DFT-LDA gives the (100) surface of GaAlN2 [P-4m2] (14.1 Å film) an IP of 5.93 eV. HSE06@PBE predicts that ZnGeO3 ilmenite(11-20) surface (d_slab = 5.0 Å) has an IP of 8.46 eV. DFT (PBEsol) predicts that ordered Si0.5Sn0.5(0001) surface [No. 194] (H-passivated thin film, t = 13.8 Å) has an IP of 4.52 eV. DFT (PBEsol) predicts that alpha-quartz GeO2(0001) surface (d_slab = 7.6 Å) has an IP of 8.23 eV. DFT (PBE) gives the (100) surface of Li2AgAlN2 [Pmn21] (6.4 Å film) (remark: doubtful: the cells may differ in a second way, such as a distortion that only some of them made, so their differences needn't come from the stated change) an IP of 2.96 eV. DFT (PBEsol) predicts that ordered Si0.5Ge0.5(0001) surface [No. 194] (H-passivated thin film, t = 6.4 Å) has an IP of 4.74 eV. DFT-LDA predicts that AgPAsI(110) surface [No. 25] (d_slab = 5.5 Å) has an IP of 5.05 eV. DFT (PBE) predicts that monoclinic AlGaO3(100) surface [No. 12] (d_slab = 20.9 Å) has an IP of 6.91 eV. HSE06@PBE gives cubic GaAs(110) surface (d_slab = 10.2 Å) an IP of 5.28 eV. Measurements on the (110) surface of GaAs (F-43m) find an ionisation energy of 5.5 eV (zinc blende, single crystal, (110) face, cleaved in UHV). r2SCAN meta-GGA gives a 2D slab of GeCrTe3 [No. 148] (thickness of 2 layers) an IP of 5.17 eV. r2SCAN+D3(BJ) predicts that beta-Ga2O3(100) surface (d_slab = 12.1 Å) has an IP of 7.42 eV. r2SCAN meta-GGA gives InAl2AsSb2(11-20) surface [No. 156] (d_slab = 8.7 Å) an IP of 5.10 eV. DFT-LDA predicts that YNbO4(001) surface [No. 13] (d_slab = 8.0 Å) has an IP of 7.36 eV. HSE03 gives zinc-blende InSb(110) surface (d_slab = 11.5 Å) an IP of 4.80 eV. In experiments on it, the ionisation energy is 4.77 eV (single crystal, (110) face, 300 K, p-type, 5e14 cm-3, photoelectric emission). vdW-DF-C09 predicts that the (11-20) surface of NaSnN [P63mc] (5.0 Å film) has an IP of 2.71 eV. r2SCAN+D3(BJ) gives a 2D slab of MgSn5O6 [No. 25] (thickness of 2 layers) (remark: doubtful) an IP of 4.81 eV. PBE+D3 gives thortveitite-type Cd2As2O7(110) surface [No. 12] (d_slab = 5.6 Å) an IP of 7.45 eV. r2SCAN+rVV10 predicts that a 2D slab of Mo3Se4S2 has an IP of 5.72 eV. r2SCAN+rVV10 gives a 2D slab of ordered W0.5Mo0.5Se1.5Te0.5 [No. 31] (thickness of 2 layers) (remark: doubtful) an IP of 5.51 eV. DFT (PBE) gives the (010) surface of AlGa3N4 [Cm] (7.9 Å film) an IP of 5.75 eV. DFT (PBEsol) gives Ga3Al2NP4(11-20) surface [No. 160] (d_slab = 5.6 Å) an IP of 5.43 eV. DFT (PBEsol) gives Li3Cl2I(110) surface [No. 139] (d_slab = 11.0 Å) an IP of 6.30 eV. DFT (PBE) gives the (100) surface of Ga3Al2P4As [Imm2] (3.9 Å film) an IP of 5.68 eV. DFT (PBE) predicts that SnSi2(110) surface [No. 74] (H-passivated thin film, t = 5.8 Å) has an IP of 5.22 eV.